Simulation summary

At the r²SCAN+rVV10 level, the etch step (*N)(*O)2Si(NH2) + HF(g) + NH3(g) → (*N)(*O)2SiF + NH3(g) + NH3(g) (HF replacing NH2, with NH3 as the proton's relay) on non-crystalline Si2N2O with functional groups at areal densities of 1.7 nm⁻² (NH2), 3.4 nm⁻² (OH) and 3.4 nm⁻² (NH) (at the Si that starts bonded to O at 1.63, O at 1.64, N at 1.71 and N at 1.72 Å, whose 1.71 Å bond breaks, 1.18 nm² cell) (remark: one patch of a glass that a learned potential made; one site of one small amorphous model; the saddle covers only a later part of the step; the saddle may be that of another motion; the surface is metastable, as it has a lower form) shows a zero-point energy correction to the TS energy with respect to the isolated reactants of 0.24 eV. According to r²SCAN+rVV10, the etch step (*O)3SiF + HF(g) + H2O(g) → (*O)2SiF2 + *OH + H2O(g) (HF breaking the Si-O back bond, with H2O as the proton's relay) on α-cristobalite SiO2(101) with 4.9 NH2 per 100 Å² (1.63 nm² cell) (remark: the surface is metastable, as it has a lower form) has a zero-point energy correction to the TS energy with respect to the isolated reactants of 0.21 eV and a ZPVE term in ΔE_r (sep. reactants → sep. products) of 0.10 eV. At the r²SCAN+rVV10 level, the reaction Si-H + H2 → Si-H + H2 of one molecule with one Si-H bond in silicon-rich amorphous SiN:H containing 13 at.% hydrogen (modeled as Si52N56H16) (at one 1.49 Å bond picked for a low transition state, with the attacked Si bonded to 1 H, 2 N and 1 Si, and the leaving H to 1 Si) (remark: the glass is a bond-switching model; other bonds change too) shows a ZPE correction to the TS energy (relative to the gas-phase molecule and the empty glass) of 0.11 eV. According to r²SCAN+rVV10, the reaction Ge-Se + H2O → Ge-OH + H-Se of one molecule with one Ge-Se bond in GeSe glass (at one 2.43 Å bond picked for a low transition state, with the attacked Ge bonded to 2 Se and 2 Ge, and the leaving Se to 2 Ge at an angle of 94° to the bond) (remark: a learned potential made the glass; the highest of 2 saddles) has a ZPE correction to the TS energy (relative to the gas-phase molecule and the empty glass) of -0.06 eV. According to r²SCAN+rVV10, the reaction Ge-S + H2S → Ge-SH + H-S of one molecule with one Ge-S bond in GeS2 glass (at one 2.42 Å bond picked for a low product, with the attacked Ge bonded to 2 S, and the leaving S to 2 Ge at an angle of 89° to the bond) (remark: a learned potential made the glass; leaves out any barrier to the bond's final parting) has a ZPE correction to the TS energy (relative to the gas-phase molecule and the empty glass) of 0.00 eV. At the r²SCAN+rVV10 level, the etch step (*Ge)2(*GeCl)SiCl + Cl(g) → (*Ge)(*GeCl)SiCl2 + *Ge• (Cl• breaking the Si-Ge back bond, from the Si side) on (100)-(2×1) Si0.5Ge0.5 with one Cl on each dimer atom (at a site where one Si atom starts bonded to Cl at 2.04, Ge at 2.38, Ge at 2.39, Ge at 2.46 Å, 1.22 nm² cell) (remark: one random arrangement of the alloy; the saddle may be that of another motion; without the halogen atom's spin-orbit coupling) shows a ZPE correction to the transition-state energy (vs. separated reactants) of 0.01 eV. According to r²SCAN+rVV10, the reaction Si-CH3 + HBr → Si-Br + CH4 of one molecule with one Si-CH3 bond in amorphous SiC:H with a hydrogen content of 42 at.% (simulation cell Si40C44H60) (at one 1.86 Å bond picked as typical, with the attacked Si bonded to 4 C, and the leaving C to 3 H and 1 Si at angles of 107°, 113° and 114° to the bond) (remark: the glass is a bond-switching model; the highest of 2 saddles) has a ZPE correction to the TS energy (relative to the gas-phase molecule and the empty glass) of 0.14 eV.